Calculated properties

| Compound | Space group | Theory | Result |
|---|---|---|---|
| ReRu | Pm-3m | PBE | ρ_calc 16.28 g/cm^3; mean distance to the closest neighbouring atom 2.670 angstrom; cell parameter a 3.083 angstrom; smallest separation between any ruthenium atom and another atom 2.670 angstrom |
| CaPbS2 (calcium lead sulfide) | P4/mmm, tetragonal | PBE | mean atomic volume 25 A^3/atom |